Calculated properties

rock salt lead polonide; r2SCAN+rVV10; elastic stiffness constant C11 117 GPa; elastic stiffness constant C12 4.5 GPa; elastic stiffness constant C44 13.6 GPa
Zr2IrGa in P2_1/m; r2SCAN; elastic stiffness constant C11 241 GPa; elastic stiffness constant C12 107 GPa; elastic stiffness constant C13 96.0 GPa; elastic stiffness constant C22 219 GPa; elastic stiffness constant C23 143 GPa; elastic stiffness constant C33 159 GPa
LaMgZr2 in P4mm; r2SCAN; elastic stiffness constant C11 100 GPa; elastic stiffness constant C12 16.9 GPa; elastic stiffness constant C13 42.7 GPa; elastic stiffness constant C33 72.3 GPa; elastic stiffness constant C44 38.4 GPa; elastic stiffness constant C66 15.5 GPa
AgIn5 in Cmmm; r2SCAN (remark: elastically unstable); elastic stiffness constant C44 -1.4 GPa; elastic stiffness constant C55 4.2 GPa; elastic stiffness constant C66 -2.1 GPa
ZnIn2Te2S2 in P1; r2SCAN+rVV10; elastic stiffness constant C44 29.5 GPa; elastic stiffness constant C55 26.8 GPa; elastic stiffness constant C66 28.9 GPa; elastic stiffness constant C14 -0.8 GPa; elastic stiffness constant C15 -0.2 GPa; elastic stiffness constant C16 1.0 GPa
YRuO3 in Pnma; r2SCAN; elastic stiffness constant C44 49.7 GPa; elastic stiffness constant C55 109 GPa; elastic stiffness constant C66 89.6 GPa
Ti4CoIr in P4/mmm; r2SCAN; elastic stiffness constant C11 300 GPa; elastic stiffness constant C12 88.8 GPa; elastic stiffness constant C13 116 GPa; elastic stiffness constant C33 239 GPa; elastic stiffness constant C44 102 GPa; elastic stiffness constant C66 87.3 GPa
Ti4CrCo3 in P4/mmm; r2SCAN; elastic stiffness constant C11 281 GPa; elastic stiffness constant C12 84.9 GPa; elastic stiffness constant C13 92.1 GPa; elastic stiffness constant C33 264 GPa; elastic stiffness constant C44 88.8 GPa; elastic stiffness constant C66 80.0 GPa
wurtzite magnesium oxide; r2SCAN; elastic stiffness constant C11 204 GPa; elastic stiffness constant C12 104 GPa; elastic stiffness constant C13 99.1 GPa; elastic stiffness constant C33 122 GPa; elastic stiffness constant C44 65.1 GPa
cesium cadmium phosphate in P2_1; r2SCAN; elastic stiffness constant C44 14.7 GPa; elastic stiffness constant C55 13.0 GPa; elastic stiffness constant C66 18.3 GPa; elastic stiffness constant C15 -4.7 GPa; elastic stiffness constant C25 3.3 GPa; elastic stiffness constant C35 -6.0 GPa
ordered Ba0.5Sr0.5Mg2 in F-43m; r2SCAN; elastic stiffness constant C11 40.6 GPa; elastic stiffness constant C12 16.9 GPa; elastic stiffness constant C44 17.1 GPa
CuC10N3H9Cl2 in C2; r2SCAN+rVV10; elastic stiffness constant C46 3.3 GPa
BaAg(SeO3)2 in C2/c; r2SCAN; elastic stiffness constant C46 8.9 GPa
RuCuZn6 in Cmmm; r2SCAN; elastic stiffness constant C44 32.3 GPa; elastic stiffness constant C55 96.2 GPa; elastic stiffness constant C66 89.8 GPa
YRh2Zn2 in P4/mbm; r2SCAN; elastic stiffness constant C11 222 GPa; elastic stiffness constant C12 134 GPa; elastic stiffness constant C13 81.1 GPa; elastic stiffness constant C33 239 GPa; elastic stiffness constant C44 55.0 GPa; elastic stiffness constant C66 51.0 GPa
Bi2Se2S in R3m; r2SCAN+rVV10; elastic stiffness constant C11 87.7 GPa; elastic stiffness constant C12 26.5 GPa; elastic stiffness constant C13 19.3 GPa; elastic stiffness constant C33 35.4 GPa; elastic stiffness constant C44 18.0 GPa; elastic stiffness constant C14 -9.2 GPa
Ga4SnS7 in Pmn2_1; r2SCAN; elastic stiffness constant C44 15.7 GPa; elastic stiffness constant C55 20.7 GPa; elastic stiffness constant C66 16.2 GPa
Nb6RuPt in Pm-3; r2SCAN; elastic stiffness constant C11 420 GPa; elastic stiffness constant C12 120 GPa; elastic stiffness constant C44 75.1 GPa
Sr5CaAs4 in Immm; r2SCAN+rVV10; elastic stiffness constant C44 8.6 GPa; elastic stiffness constant C55 12.3 GPa; elastic stiffness constant C66 21.7 GPa
MnZr2Se4 in C2/m; r2SCAN; elastic stiffness constant C46 -8.0 GPa
C7H7N2NdO8 in P-1; r2SCAN+rVV10; elastic stiffness constant C45 -7.1 GPa; elastic stiffness constant C46 0.7 GPa; elastic stiffness constant C56 -7.5 GPa
LaAg4 in I4/mmm; r2SCAN; elastic stiffness constant C11 111 GPa; elastic stiffness constant C12 70.7 GPa; elastic stiffness constant C13 55.1 GPa; elastic stiffness constant C33 109 GPa; elastic stiffness constant C44 8.8 GPa; elastic stiffness constant C66 18.9 GPa
Ba2GeN2 in Cmce; r2SCAN; elastic stiffness constant C11 76.3 GPa; elastic stiffness constant C12 39.7 GPa; elastic stiffness constant C13 23.4 GPa; elastic stiffness constant C22 97.7 GPa; elastic stiffness constant C23 37.1 GPa; elastic stiffness constant C33 88.0 GPa
Sr2MnRh2 in Immm; r2SCAN; elastic stiffness constant C44 22.3 GPa; elastic stiffness constant C55 24.8 GPa; elastic stiffness constant C66 34.9 GPa